[HSE06 on r2SCAN+rVV10 geometries] aluminum and tantalum co-doped tetragonal-phase ZrO2 (P42/nmc), at 12.5% and 12.5% of cation sites, respectively, unstressed, disorder represented by a single Zr24Al4Ta4O64 quasirandom cell (remark: the same calculation in r2SCAN+rVV10 missed its lab check; the tetragonal cell is distorted, and is tetragonal only on average): E − E_Pca2_1 = -17.8 meV per formula unit
[HSE06 on r2SCAN+rVV10 geometries] cobalt-doped ZrO2, antipolar orthorhombic phase (Pbca), 3.12% of cation sites doped, 1.56% of oxygen sites vacant as compensation, unstressed, disorder represented by a single Zr31CoO63 quasirandom cell (remark: not checked against measurements): E − E_Pca2_1 = -4.4 meV per formula unit
[HSE06 on r2SCAN+rVV10 geometries] N-doped tetragonal (P42/nmc) Hf0.5Zr0.5O2 with N on 3.12% of anion sites and charge-compensating O vacancies on 1.56% of O sites, unstressed, disorder represented by a single Hf16Zr16O61N2 quasirandom cell (remark: the same calculation in r2SCAN+rVV10 missed its lab check): E − E_Pca2_1 = 33.1 meV per formula unit
[r2SCAN+rVV10] antipolar Pbca-HfO2 with 6.25% of the host cations replaced by carbon, unstressed, disorder represented by a single Hf30C2O64 quasirandom cell (remark: not checked against measurements): E − E_Pca2_1 = -9.4 meV per formula unit
[r2SCAN+rVV10] In,Nb co-doped antipolar orthorhombic Pbca Hf0.5Zr0.5O2 with 12.5% In and 12.5% Nb on the cation sites, unstressed, disorder represented by a single Hf12Zr12In4Nb4O64 quasirandom cell (remark: not checked against measurements): E − E_Pca2_1 = -14.4 meV per formula unit
[DFT-PBEsol] (Ga, F)-codoped Pbcn Hf0.5Zr0.5O2 with 6.25% of the cations replaced by Ga and 3.12% of the anions by F, unstressed, disorder represented by a single Hf15Zr15Ga2O62F2 quasirandom cell (remark: not checked against measurements): E − E_Pca2_1 = 71.5 meV per formula unit
[HSE06 on r2SCAN+rVV10 geometries] ZrO2 with the monoclinic P21/c structure, B acceptors on 6.25% of the cation sublattice, O-site vacancies (1.56%) providing charge compensation, unstressed, disorder represented by a single Zr30B2O63 quasirandom cell (remark: not checked against measurements): E − E_Pca2_1 = -77.3 meV per formula unit
[HSE06 on r2SCAN+rVV10 geometries] Pbca-Hf0.5Zr0.5O2 (antipolar orthorhombic polymorph), unstressed, disorder represented by a single Hf16Zr16O64 quasirandom cell (remark: not checked against measurements): E − E_Pca2_1 = -10.5 meV per formula unit
[DFT (LDA)] HfO2 in the tetragonal P42/nmc structure with V replacing 12.5% of the cations and N replacing 6.25% of the anions, unstressed, disorder represented by a single Hf28V4O60N4 quasirandom cell (remark: the same calculation in r2SCAN+rVV10 missed its lab check; the tetragonal cell is distorted, and is tetragonal only on average): E − E_Pca2_1 = 0.6 meV per formula unit
[r2SCAN+rVV10] non-polar orthorhombic (Pbcn) HfO2 with Sc on 6.25% of the cation sites and F on 3.12% of the anion sites, stress-free, one quasi-random Hf30Sc2O62F2 cell (remark: not checked against measurements): E − E_Pca2_1 = 74.0 meV per formula unit
[DFT (LDA)] tetragonal (P42/nmc) ZrO2 with Y on 12.5% of the cation sites and Mo on 6.25% of the cation sites, stress-free, one quasi-random Zr26Y4Mo2O64 cell (remark: the same calculation in r2SCAN+rVV10 missed its lab check): E − E_Pca2_1 = -41.0 meV per formula unit
[DFT (LDA)] Sc,Nb co-doped antipolar orthorhombic Pbca HfO2 with 12.5% Sc and 12.5% Nb on the cation sites, unstressed, disorder represented by a single Hf24Sc4Nb4O64 quasirandom cell (remark: not checked against measurements): E − E_Pca2_1 = -17.5 meV per formula unit
[HSE06 on r2SCAN+rVV10 geometries] ZrO2 in the monoclinic P21/c structure with 3.12% O-site vacancies, uncompensated, no applied stress or strain, modeled with a Zr32O62 cell (remark: not checked against measurements): E − E_Pca2_1 = -53.9 meV per formula unit
[r2SCAN+rVV10] HfO2 with the monoclinic P21/c structure, Be acceptors on 9.38% of the cation sublattice, O-site vacancies (4.69%) providing charge compensation, unstressed, disorder represented by a single Hf29Be3O61 quasirandom cell (remark: not checked against measurements; the polar phase is strongly distorted; a more distorted form of the stress-free polar phase is lower): E − E_Pca2_1 = -55.8 meV per formula unit
[HSE06 on r2SCAN+rVV10 geometries] monoclinic HfO2, space group P21/c, with In on 12.5% and Ta on 12.5% of cation sites, unstressed, disorder represented by a single Hf24In4Ta4O64 quasirandom cell (remark: not checked against measurements): E − E_Pca2_1 = -55.9 meV per formula unit
[DFT (LDA)] oxygen-deficient antipolar Pbca Hf0.5Zr0.5O2 with cation fractions of 6.25% La and 3.12% Ge compensated by vacancies at 1.56% of the oxygen positions, unstressed, disorder represented by a single Zr15Hf14La2GeO63 quasirandom cell (remark: not checked against measurements): E − E_Pca2_1 = -14.3 meV per formula unit
[r2SCAN+rVV10] antipolar o-ZrO2 (Pbca) doped with 6.25 cat.% Al and with F on 3.12% of the anion sites, unstressed, disorder represented by a single Zr30Al2O62F2 quasirandom cell (remark: not checked against measurements): E − E_Pca2_1 = 4.4 meV per formula unit
[r2SCAN+rVV10] (Y, F)-codoped Pbcn HfO2 with 12.5% of the cations replaced by Y and 6.25% of the anions by F, unstressed, disorder represented by a single Hf28Y4O60F4 quasirandom cell (remark: not checked against measurements): E − E_Pca2_1 = 68.7 meV per formula unit
[DFT-r2SCAN] tetragonal Hf0.5Zr0.5O2 in P42/nmc with non-compensating O vacancies at 3.12% of the O sites, unstressed, disorder represented by a single Hf16Zr16O62 quasirandom cell (remark: the same calculation in r2SCAN+rVV10 missed its lab check): E − E_Pca2_1 = 46.0 meV per formula unit
[DFT-PBEsol] orthorhombic Pbca (antipolar) Hf0.5Zr0.5O2 doped with Ge at a 6.25% cation-site fraction and made O-deficient by uncompensated vacancies on 1.56% of O sites, unstressed, disorder represented by a single Hf15Zr15Ge2O63 quasirandom cell (remark: not checked against measurements): E − E_Pca2_1 = -8.2 meV per formula unit
[DFT-PBEsol] Hf0.5Zr0.5O2 in the tetragonal P42/nmc structure with Y replacing 6.25% of the cations, charge-balanced by vacancies on 1.56% of the O sites, unstressed, disorder represented by a single Hf15Zr15Y2O63 quasirandom cell (remark: the same calculation in r2SCAN+rVV10 missed its lab check): E − E_Pca2_1 = 18.1 meV per formula unit
[DFT-PBEsol] tellurium-doped o-HfO2 (Pbcn), dopant content 12.5% of cation sites, unstressed, disorder represented by a single Hf28Te4O64 quasirandom cell (remark: not checked against measurements): E − E_Pca2_1 = 68.3 meV per formula unit
[DFT (LDA)] tetragonal (P42/nmc) HfO2 with Ce on 6.25% of the cation sites, with the dopants filling adjacent cation planes in turn, normal to the polar phase's b axis, stress-free, Hf30Ce2O64 cell (remark: the same calculation in r2SCAN+rVV10 missed its lab check): E − E_Pca2_1 = 53.1 meV per formula unit
[r2SCAN+rVV10] manganese-doped Hf0.5Zr0.5O2, antipolar orthorhombic phase (Pbca), 3.12% of cation sites doped, 1.56% of oxygen sites vacant as compensation, unstressed, disorder represented by a single Zr16Hf15MnO63 quasirandom cell (remark: not checked against measurements): E − E_Pca2_1 = -13.6 meV per formula unit